Calculated properties

| Crystal | Space group | System | Method | Remark | Result |
|---|---|---|---|---|---|
| diffusion of the pair of substitutional Cl and a vacancy on Si sites along the coincidence interface of tetragonal WSi2(110) with Ti-terminated TiN(111) | - | matched at 4:9 surface cells, rotated by 0.2°, TiN strained by 1.2% and 0.4% | DFT-PBEsol | the same calculation in r2SCAN missed its lab check; an idealized interface | defect segregation energy with respect to bulk WSi2 (negative = bound) -2.30 eV |
| gaseous MnCp(CO)(OH2) | - | name: aqua(carbonyl)(cyclopentadienyl)manganese | ωB97M-V//ωB97X-D3(BJ) | a ground state's spin is unsure | C 2p character of the vertically ionized orbital 40 %; Mn 3d character of the vertically ionized orbital 36 %; O 2p character of the vertically ionized orbital 19 %; contribution from outside the free atoms' occupied shells to the orbital emptied by vertical ionisation 5 %; r_rms of the orbital vacated on vertical ionisation 1.6 Å |
| (2×1)-reconstructed Si(100) surface with each dimer atom capped by a single H | - | band of the N-C stretch of CH2 bonded to C and N (mixed with the N-C stretch of CH3 bonded to N; one mode per cell) at the reacting site after the step Si-H* + Hf(NEtMe)4 → Si-NEtMe* + HfH(NEtMe)3, 1.2 nm² surface cell | rev-vdW-DF2 | the product may have lower forms | d_avg of the bonds involved in the stretching mode 1.464 Å |
| monoclinic ZrO2 | - | substitutional germanium impurity at the zirconium site adjacent to a substitutional nitrogen impurity at the oxygen site, net charge +1, at the O lattice position having 3 Zr atoms 2.05 to 2.16 Å away | DFT-r2SCAN | such values missed their lab check, which had only other elements | Zr 3d initial-state CLS (binding-energy scale, perfect-crystal reference) of one atom at a distance of 2.7 Å from the defect centre 0.17 eV; Zr 3d initial-state CLS (binding-energy scale, perfect-crystal reference) of one atom at a distance of 3.1 Å from the defect centre -0.07 eV; Zr 3d initial-state CLS (binding-energy scale, perfect-crystal reference) of one atom at a distance of 3.3 Å from the defect centre 0.41 eV |
| amorphous In-Zn-O with In:Zn = 2:1 | - | In atom (bonded to 5 O at 2.06 to 2.34 Å), defect-free quenched configuration #3 | LAK on r2SCAN geometries | such values missed their lab check, which had only other elements; a learned potential made the glass | ¹¹⁵In C_Q -239 MHz |
| HfO2/SiO2 on s-Si0.75Ge0.25(001) (pseudomorphic to Si) | - | O atom (bonded to 2 Si at 1.60 to 1.62 Å with an angle of 163°; 3.5 Å from the defect's centre; 2.6 Å into the amorphous SiO2 from the Si0.75Ge0.25/SiO2 interface at the channel's lower face) at a Si dangling bond (backed by two Ge and one Si) with P in place of the Si (charge 0; 0.5 Å into the Si0.75Ge0.25 from the Si0.75Ge0.25/SiO2 interface at the channel's lower face) in a stack | DFT-HSE06 | one small model of the interface; the alloy is an ordered stand-in | O IAO charge (ground state) -0.93 e |
| Si2CN4 | Aea2 | interstitial Cr | DFT-r2SCAN | - | Bader charge on Cr for defect charge state q = +3 1.68 e; Bader charge on Cr for defect charge state q = +2 1.40 e; Bader charge on Cr for defect charge state q = 0 1.37 e; Bader charge on Cr for defect charge state q = -1 1.36 e; Bader charge on Cr for defect charge state q = -2 1.36 e; Bader charge on Cr for defect charge state q = -3 1.31 e |
| F-terminated m-HfO2(-111) (18.3 F nm⁻²) | - | Cl atom (bonded to Al, and to Hf of the surface) of intact adsorbed AlCl3, surface concentration Γ = 0.76 nm⁻² | HSE06 ΔSCF on r2SCAN+rVV10 geometries | its lab check passed, but had no case like this; the surface is metastable, as it has a lower form; a bond of the surface opens | binding energy Eb of the chlorine 2p3/2 level with respect to the vacuum level of the surface without adsorbates (calibrated to one measured line) 206.72 eV |
| acetic acid adsorbed on GaN(10-10), with one F on each top Ga and one H on each top N | - | adsorbed as the whole molecule, 1.01 per square nanometre | RPBE-D3//r2SCAN+rVV10 | not checked against measurements | adsorption energy E_ads (negative = exothermic) -0.78 eV |
| the gas-phase protolysis PtClF(CO)2 + HF → PtF2(CO)2 + HCl | - | - | PBE0-D3(BJ)//ωB97X-D3(BJ) | the same calculation in ωB97M-V missed its lab check on activation energies | enthalpy of activation at 298 K (singlet pathway, from separated reactants) 79.7 kJ mol⁻¹ |
| amorphous indium gallium zinc oxide with an atomic ratio of In:Ga:Zn = 2:1:1 | - | In atom (bonded to 5 O; to 6 O without the defect; 3.51 Å from the defect) at an O vacancy holding one H (charge +1; as H on metal; the missing O was bonded to 3 In; nearest metals In at 1.9 Å, In at 2.1 Å, In at 2.3 Å, In at 3.1 Å and Ga at 3.3 Å) | HSE06 on r2SCAN geometries | such values missed their lab check, which had only other elements; a learned potential made the glass; the sign means little, as η is near 1 | ¹¹⁵In C_Q 156 MHz |
| Si–H bond-breaking reaction of the model silicon cluster SiH(SiH3)F-H with HF2⁻ in water | - | extra explicit waters: 3, etchant: 1 M, mechanism: associative | ωB97M-V/SMD//B3LYP-D4 | this method missed its lab check; no saddle was found, so a constrained structure stands in for it | first transition-state free energy referenced to the reactants at infinite separation (silicon–fluorine bond formation, 25 °C) 28.5 kJ mol⁻¹ |
| CaF2 | Fm-3m | substitutional lanthanum impurity at the calcium site, total spin moment of 0 μB in the +1 charge state and 1 μB in the 0 charge state | DFT-HSE06 | - | ΔQ (+1/0) 2.72 amu^½ Å; ΔR_max between charge states +1 and 0 0.17 Å |
| polar orthorhombic Pca21 phase of ZrO2 in which aluminum replaces 12.5% of the cations, filling consecutive cation planes normal to c one at a time, and 3.12% of the oxygen atoms are removed for charge balance | - | 0 GPa, relaxed Zr28Al4O62 supercell, single domain, 1-axis on the long axis, 3-axis on the polarization vector as defined from cubic fluorite | DFT-HSE06 | not checked against measurements; the polar phase is strongly distorted | second-order elastic constant C11 238 GPa; second-order elastic constant C22 366 GPa; second-order elastic constant C33 371 GPa; second-order elastic constant C23 119 GPa; second-order elastic constant C13 60 GPa; second-order elastic constant C12 94 GPa |
| β-phase Si3N4 (0001) surface with areal densities of 6.0 NH2/nm² and 6.0 NH/nm² | - | band of the C-N stretch of N bonded to C and Mo (mixed with the rock of CH3 bonded to C; skeletal bend at C bonded to three C and N; the lower in wavenumber of 2 such; one mode per cell) at the reacting site after the step N-H* + Mo(NtBu)2(NMe2)2 → N-Mo(NtBu)2(NMe2)* + HNMe2, 1.5 nm² surface cell | rev-vdW-DF2 | the product may have lower forms | d_avg of the bonds involved in the stretching mode 1.457 Å |
| amorphous Al2O3/amorphous In3GaZn2O8 heterostructure | - | In atom (bonded to 5 O at 2.07 to 2.44 Å; 5.2 Å from the defect's centre; 0.6 Å into the amorphous Al2O3 from the interface) at an O vacancy with added H (charge +3; 0.9 Å into the amorphous In3GaZn2O8 from the interface) in a stack | PBEsol ΔSCF on HSE06 geometries | atoms' shifts narrowly missed their lab check; one small model of the interface; includes a wider rearrangement of the stack; atoms move off their sites; the passivant doesn't stay bonded at the defect; a final state kept from drawing electrons into an empty level; includes this model's interface dipole | In 3d binding energy shift relative to the average inside the defect-free amorphous In3GaZn2O8 1.30 eV; In 3d initial-state shift with respect to the average binding energy in the interior of the amorphous In3GaZn2O8 without the defect 1.08 eV; In 3d CLS, screening part (ref. mean line inside defect-free a-In3GaZn2O8) 0.22 eV |
| aqueous cleavage of the Ge-O bond of GeH(GeH3)2-OH (a cluster model of germanium) by water | - | associative mechanism, in pure water, 3 extra water molecules treated explicitly | PBE0-D3(BJ)/SMD//B3LYP-D4 | this method missed its lab check | G(reactant complex) − G(separated reactants) at 25 °C 8.7 kJ mol⁻¹; Gibbs free energy of the intermediate (adduct) relative to the separated reactants at 25 °C 98.2 kJ mol⁻¹; free energy of the product complex with respect to the isolated reactants at 25 °C 7.3 kJ mol⁻¹ |
| amorphous In2O3 | - | O atom (bonded to 3 In; 3.86 Å from the defect) at interstitial H (charge -1; as a hydroxyl; nearest metals In at 2.5 Å, In at 2.7 Å, In at 2.8 Å, In at 2.9 Å and In at 2.9 Å) | HSE06 on r2SCAN geometries | such values missed their lab check; a learned potential made the glass; it may ionize in a larger cell; metals trap two of the electrons, and in HSE06 such forms are almost never as stable as charge +1; includes a lasting rearrangement of the glass | oxygen-17 quadrupolar coupling C_Q 4.55 MHz |
| aqueous-phase reaction of HF, aided by H3O⁺, with the silicon nitride model compound Si(NH2)3-NHSi(OH)3 to break the Si–N bond | - | associative route in 1 M pre-associated etchant with 3 extra explicit solvent waters | LC-ωPBE-D3(BJ)/SMD//B3LYP-D4 | this method missed its lab check | G(reactant complex) − G(separated reactants) at 25 °C -48.3 kJ mol⁻¹; ΔG of TS2 vs. separated reactants (Si–O formation, 25 °C) -82.3 kJ mol⁻¹ |
| short-circuited V/PbZr0.5Ti0.5O3/V heterostructure (tetragonal P4mm film, all layers (001)-oriented) | - | 17 cation planes thick, ending in PbO, ordered alloy, bcc V strained to fit the film, single domain | PBEsol with a finer k-mesh on r2SCAN+rVV10 geometries | the same calculation in HSE06 missed its lab check; the electrode is strained by up to 5.3%; an interface reacted | electron barrier Φe at the interface with negative bound polarization charge 0.74 eV; conduction-band offset from the electrode Fermi level (P toward the interface) 0.43 eV; Schottky barrier for holes ΦBp (P away from the contact) 1.65 eV; p-type Schottky barrier with polarisation pointing towards the interface 1.97 eV |
| aqueous cleavage of the Si-O bond of Si(CH3)2-O in the ring Si(CH3)2O(SiH2O)3 (a cluster model of a low-k organosilicate) by HF with H3O⁺ | - | 3 extra explicit H2O, [preassociated etchant] = 1 M, direct route, no adduct | ωB97M-V/SMD//B3LYP-D4 | this method missed its lab check | electronic complexation energy (reactant complex minus separated reactants) -38.4 kJ mol⁻¹; ΔEel of the TS relative to the separated reactants, concerted Si-F formation, Si-O breaking and 3 H transfers 23.0 kJ mol⁻¹; relative electronic energy of the product complex (separated reactants set to zero) -53.9 kJ mol⁻¹ |
| tantalum-doped GeO2 in the rutile (P42/mnm) structure (Ta on 2.08% of Ge sites, 7.5×10²⁰ Ta atoms per cm³) | - | periodic neutral impurities, r2SCAN lattice of the undoped host, spin-orbit coupling neglected | TASK on r2SCAN geometries | not checked against measurements; one dopant per cell can't show mixed charge states | host-band free-carrier count per dopant 0.00 |
| (001)-oriented polar orthorhombic ZrO2 (space group Pca2_1) between short-circuited nitrogen-terminated ZrN(111) electrodes | - | 8 cation planes thick, rock-salt ZrN strained to fit the film, single domain, polarization counted from cubic fluorite | r2SCAN+rVV10 | not checked against measurements; the electrode is strained by up to 6.2%; an electrode reconstructed; an interface reacted | fraction of the bulk out-of-plane polarization retained at the center of the film 85 % |
| the aqueous half-reaction [PtCl(OH)5]²⁻ + 2 H⁺ + 2 e⁻ ⇌ [PtCl(OH)3]²⁻ + 2 H2O | - | - | LC-ωPBE-D3(BJ)/SMD//B3LYP-D4 with no outer waters | the same calculation in ωB97M-V/SMD missed its lab check; the method's mean absolute error on like measurements is 0.44 V | standard redox potential (vs. SHE) 0.93 V |
| hydroxylated α-Al2O3(1-102), with 4.1 terminal OH and 4.1 bridging OH per nm² | - | band of the antisymmetric Si-C stretch of CH3 bonded to Si (mixed with the rock of CH3 bonded to Si; one mode per cell) at the reacting site after the step O-H* + SiMe3(NMe2) → O-SiMe3* + HNMe2, 1.2 nm² cell | r2SCAN+rVV10 | such values missed their lab check in r2SCAN+rVV10; the product may have lower forms | vibrational frequency in the harmonic approximation 687 1/cm |
| loss of one Cl atom from adsorbed RhCl3 to the Rh(111) surface, leaving RhCl2* and Cl*, at a CO precoverage of 9.9 per nm² | - | supercell area of 1.01 nm² | r2SCAN+rVV10//rev-vdW-DF2 | the same calculation in rev-vdW-DF2 missed its lab check on clean surfaces' barriers; the slab's lower magnetic state isn't used; the clean surface's value is doubtful | difference in gas-referenced transition-state energy between the covered and clean surfaces (covered − clean) 3.26 eV |
| GaAs | - | substitutional bismuth impurity at the gallium site | DFT-HSE06 | unreliable, as a larger cell changes the relaxation energy greatly | Franck-Condon shift dFC for capture of a hole by a center of charge 0 0.27 eV |
| layered hexagonal phase of BeO with a zinc cation fraction of 8.33%, constrained to stay flat | - | relaxed lattice parameters and positions (zero stress), one Be44Zn4O48 SQS, no configurational averaging | DFT-PBEsol | the same calculation in HSE06 missed its lab check | calculated bandgap energy (counting any defect levels) 5.15 eV |
| amorphous In-Zn-O with In:Zn = 5:1 | - | O atom (bonded to 4 In at 2.12 to 2.30 Å), defect-free quenched configuration #7 | LAK on r2SCAN geometries | such values missed their lab check; a learned potential made the glass | oxygen-17 quadrupolar coupling C_Q -2.15 MHz |
| (001)-oriented polar orthorhombic Hf0.5Zr0.5O2 (space group Pca2_1) between short-circuited titanium-terminated TiN(111) electrodes | - | 8 cation planes thick, ordered alloy, rock-salt TiN strained to fit the film, abrupt single-domain model, polarization counted from cubic fluorite, with Y in place of all the outermost cations and 1/2 O removed for each outermost cation at its top interface | LDA on r2SCAN+rVV10 geometries | not checked against measurements | change in mean electron barrier of both interfaces on polarization reversal (Pup − P_down) -0.39 eV; energy of the up-polarized state relative to the down-polarized state -0.52 J/m2 |
| a single Y adatom on Ni(100) | - | - | transition-state theory on r2SCAN+rVV10 with RPBE's prefactor | this method missed its lab check on barriers | single-path hopping rate in the most favorable direction at 25 °C 1.9e+08 s⁻¹; single-path hopping rate in the most favorable direction at 100 °C 1.2e+09 s⁻¹; single-path hopping rate in the most favorable direction at 250 °C 9e+09 s⁻¹; single-path hopping rate in the most favorable direction at 400 °C 2.8e+10 s⁻¹ |
| β-Ga2O3 | C2/m | N on O's site next to a vacancy of Ga, on the Ga site with 4 O neighbours at a mean 1.84 Å and the O site with 3 Ga neighbours at a mean 1.91 Å, net spin 1 μB at charge +3 and 0 μB at charge +2, in a metastable form at charge +2 | HISS | one charge is never the lowest (negative U); the same atoms are lower as another defect; it has rearranged away from the named sites; this method missed its lab check | (+2/+3) defect level above the top of the valence band 2.57 eV; (+2/+3) defect level below the bottom of the conduction band 2.82 eV |